DFT results

With DFT (r2SCAN), we obtain for interstitial H next to interstitial H in Cu2O (Pn-3m) (charge 0, C1 symmetry, local vibrational mode: the 2nd highest of 6 found about its light atoms, mainly a stretch of Cu-H) (remark: the structure may be metastable in r2SCAN; the defect has a further local mode, which wasn't calculated) a mode localization (kinetic energy fraction) on the defect's H atom closest to Cu of 0.98 and a displacement angle θ from ⟨111⟩ (defect H nearest Cu) of 20 °.
Calculations on the gas-phase dissociative electron attachment e⁻ + SiF2(SMe) → SiF2⁻ + SMe with ωB97M-V//ωB97X-D3(BJ) (remark: not checked against measurements) yield an E_th (thermochemical, 0 K) of 1.25 eV.
With r2SCAN+rVV10//rev-vdW-DF2, we obtain for adsorbed Ir(c-CCHCHCHCH)(CH2CHCHCH2) on Ir(111) (remark: the same calculation in rev-vdW-DF2 missed its lab check) a ΔE_f (vs. Ir(s), CH4(g), H2(g)) of 8.36 eV.
Calculations on wurtzite Al0.83Sc0.17N with La on 16.7% of the cation sites (stress-free, one quasi-random Al32Sc8La8N48 cell) with r2SCAN+rVV10 yield a mean in-plane Born effective charge of Al (plane normal to c) of 2.64 e, an average Born effective charge of Al along the c axis of 2.73 e, a mean in-plane Born effective charge of La (plane normal to c) of 3.85 e, an average Born effective charge of La along the c axis of 3.82 e, a mean in-plane Born effective charge of Sc (plane normal to c) of 3.19 e and an average Born effective charge of Sc along the c axis of 3.35 e.
Calculations on an In atom (bonded to 6 O; 3.82 Å from the defect) at interstitial H (charge -1; as H on metal; nearest metals In at 1.8 Å, In at 1.9 Å, In at 2.6 Å, Zn at 3.2 Å and In at 3.6 Å) in amorphous InGaZnO4 generated with a cooling rate of 270 K/ps with LAK on r2SCAN geometries (remark: such values missed their lab check, which had only other elements; a learned potential made the glass; usually not the lowest form at this charge) yield an indium-115 quadrupolar coupling C_Q of -182 MHz.
With PBE0-D3(BJ)//ωB97X-D3(BJ), we obtain for the gas-phase dissociation GaCl2(OtBu) → GaCl2 + OtBu (remark: not checked against measurements) a BDE at 0 K of 3.55 eV.
With DD-r2SCAN, we obtain for C at an interstitial site in alpha-alumina (R-3c, No. 167) (spin magnetic moments of 0 and 1 μB in charge states 0 and -1, respectively) (remark: a lower electronic state was found; such values missed their lab check) a reorganisation energy λ for q = 0, starting at the q = -1 equilibrium geometry of 1.83 eV, a Huang–Rhys factor in charge state 0, starting from the geometry of charge state -1 of 31, a ħΩ (charge 0, 0/-1 configuration coordinate) of 53 meV, a reorganisation energy λ for q = -1, starting at the q = 0 equilibrium geometry of 1.81 eV, a Huang–Rhys factor in charge state -1, starting from the geometry of charge state 0 of 29 and a ħΩ (charge -1, 0/-1 configuration coordinate) of 55 meV.
Calculations on InP (F-43m) with Ge on 3.12% of the In sites (6.1×10²⁰ cm⁻³) (periodic array of neutral dopants, at the undoped r2SCAN+rVV10 lattice) with DFT (r2SCAN) (remark: not checked against measurements) yield an average linear lattice strain if the cell were allowed to relax of -0.078 %, a linear lattice strain per unit dopant concentration of -1.28 Å3 and a computed bandgap shift caused solely by the dopants' lattice strain of 0.014 eV.
With DFT (r2SCAN), we obtain for the O–As complex (O_i–As_Si) in α-quartz silica (P3221, No. 154) (charge -1, C1 symmetry, atom: the defect's O, with 1 Si and 1 As as neighbours) an on-site force constant along the stiffest axis (all other atoms fixed) of 30.8 eV/Å², a second-largest eigenvalue of the single-atom Hessian (all other atoms frozen) of 28.7 eV/Å² and a smallest eigenvalue of the on-site force-constant matrix with all other atoms held fixed of 5.23 eV/Å².
Calculations on the gas-phase reaction CoCl2(NHMe2) → CoCl2 + HNMe2 with ωB97M-V//PBE0-D3(BJ) (remark: this method missed its lab check) yield a BDE at 298 K of 119.9 kJ mol⁻¹, a reaction Gibbs free energy at 298 K and 1 bar of 78 kJ mol⁻¹, a reaction Gibbs free energy at 500 K and 1 bar of 49 kJ mol⁻¹ and a reaction Gibbs free energy at 700 K and 1 bar of 19 kJ mol⁻¹.
Calculations on wurtzite GaN containing 33.3 at.% yttrium relative to total cations (fully relaxed, single Ga32Y16N48 SQS) with r2SCAN+rVV10 (remark: this method missed its lab check) yield an ordinary component of the high-frequency dielectric tensor, E ⊥ c of 6.02 and a high-frequency relative permittivity ε_∞ along c of 6.05.
Calculations on a single Na impurity atom in glassy SiO2 with 1 OH group to 6 Si (charge state +1, averaged over cells) with RPA on r2SCAN's orbitals (remark: not checked against measurements; the glass is a bond-switching model; from 1 of 3 cells) yield a change from r2SCAN in the barrier to migrate 10 Å from the lowest site of -0.05 eV.
Calculations on a Zn atom (bonded to 5 O; 2.51 Å from the defect) at interstitial H (charge +1; as a hydroxyl; nearest metals Zn at 2.3 Å, Zn at 2.4 Å, Zn at 2.5 Å, Zn at 2.6 Å and Zn at 2.7 Å) in amorphous In-Zn oxide (In:Zn = 1:3) with HSE06 on r2SCAN geometries (remark: such values missed their lab check; a learned potential made the glass) yield a nuclear quadrupole coupling constant C_Q of ⁶⁷Zn of 16.1 MHz.
Calculations on rs-GaN with 8.33 cation% Y (fully relaxed, single Ga44Y4N48 SQS) with r2SCAN+rVV10 (remark: not checked against measurements) yield a lattice parameter a of 4.282 Å.
With transition-state theory on rev-vdW-DF2//r2SCAN+rVV10 (no better than guessing on published processes), we obtain for the initial uptake of bis(cyclopentadienyl)ruthenium after the inhibitor butanal (100 Pa; a layer with a one-molecule gap in each cell wherever it stays) on clean Ru(0001) compared with amorphous SiO2 with an OH density of 4.1 nm⁻² (precursor pressure of 10 Pa) (remark: this method missed its lab check on sticking probabilities; first steps on ideal surfaces, not a film's selectivity; one patch of a glass that a learned potential made; the slab has a lower form; this approach missed its lab check on selectivity; uptake on Ru(0001) may be too high) a log10(R_Ru(0001)/R_SiO2) for uptake at 150 °C of 18.1, a log10(R_Ru(0001)/R_SiO2) for uptake at 250 °C of 14.5 and a log10(R_Ru(0001)/R_SiO2) for uptake at 350 °C of 11.8.
Calculations on Co incorporated on the Si sublattice in RhSi (rhodium silicide) (Pnma, No. 62) with DFT-PBEsol (remark: not checked against measurements) yield a formation energy relative to the most stable Co site in the extreme Rh-rich limit, where a native defect has zero formation energy of 0.00 eV, a formation energy relative to the most stable Co site in the extreme Si-rich limit, where a native defect has zero formation energy of 4.99 eV and a ΔE_f relative to the most stable Co site (midpoint chemical potentials) of 1.97 eV.
With r2SCAN on HSE06 geometries, we obtain for C on O's site in wurtzite ZnO (P63mc) (charge +1, spin 3/2, about C3v symmetry, nucleus: Zn with 3 O at 1.93 to 1.94 Å and 1 C at 2.14 Å, 2.14 Å from the atom with the most spin, mean of 3 alike) (remark: this charge is never the stable one) a ⁶⁷Zn quadrupolar coupling constant C_Q of 31.2 MHz and an atomic spin population (Voronoi partitioning) of 0.113 electrons.
With ωB97M-V/SMD//B3LYP-D4, we obtain for the Si–Ge bond-breaking step for Si(OSiH3)(GeH3)2-GeH3 + OH⁻ in aqueous solution (cluster model of the SiGe underlying the native oxide) (3 additional explicit water molecules, 1 M etchant, associative mechanism) (remark: this method missed its lab check; in ωB97M-V/SMD it lies below a neighboring minimum, so is no barrier from that side) a ΔG at 25 °C from the separated reactants to the first transition state (Si–O bond formation with hydrogen transfer) of 33.3 kJ mol⁻¹.
With hybrid DFT (HSE06), we obtain for an oxygen divacancy (Va_O–Va_O) in beta-gallium oxide (C2/m, No. 12) (3-fold Ga-coordinated O site (mean distance 1.87 Å) and 3-fold Ga-coordinated O site (mean distance 1.87 Å), total magnetic moment 1 μB for q = +1 and 0 μB for q = 0, metastable configuration for q = +1) (remark: one charge is never the lowest (negative U); the carrier changes its orbital on the way; such barriers missed their lab check, and real ones can be far lower) an E_b,n (classical, CC diagram, q = +1 before capture) of 0.15 eV and a Marcus electron-capture barrier, q = +1 of 0.20 eV.
With ωB97M-V//ωB97X-D3(BJ), we obtain for the process e⁻ + Ir(CO)2 → Ir(CO)⁻ + CO (DEA, gas phase) (remark: not checked against measurements; unsure, as CCSD(T) disagrees; includes a large, rough spin-orbit shift) an E_th (thermochemical, 0 K) of 1.07 eV.
Calculations on a Zn atom (with a share of the trapped electrons; neighbours O at 2.01, 2.03 and 2.04 Å; nearest metal Zn at 2.71 Å; 4.76 Å from the defect) at interstitial H (charge -1; as a hydroxyl; nearest metals In at 2.6 Å, In at 2.7 Å, In at 2.7 Å, Zn at 2.9 Å and Zn at 3.1 Å) in amorphous In-Zn oxide (In:Zn = 1:1) with DFT (r2SCAN) (remark: such values missed their lab check; a learned potential made the glass; metals trap two of the electrons, and in HSE06 such forms are almost never as stable as charge +1; includes a lasting rearrangement of the glass) yield a nuclear quadrupole coupling constant C_Q of ⁶⁷Zn of -8.4 MHz and a quadrupolar asymmetry parameter η_Q of 0.67.
Calculations on the electron-attachment-induced fragmentation of vapor-phase TaCl3Br into TaCl2Br⁻ and neutral Cl with PBE0-D3(BJ)//ωB97X-D3(BJ) (remark: not checked against measurements) yield an E_th (thermochemical, 0 K) of 2.92 eV.
With RPBE//rev-vdW-DF2, we obtain for the reaction Cu(hfac)2* → Cu(hfac)* + hfac* on Cu(111) (hfac: hexafluoroacetylacetonate) (remark: the reactant is unbound in this method, so this means little) a forward activation barrier from the adsorbed reactant of 0.04 eV.
With rev-vdW-DF2, we obtain for Rh(CH2CHCH2)(CO)* → Rh(CO)* + CH2CHCH2* on Al/Rh-terminated RhAl(110) (remark: this method puts whole depositions too far uphill) a reaction energy for separately adsorbed reactants and products of 0.48 eV.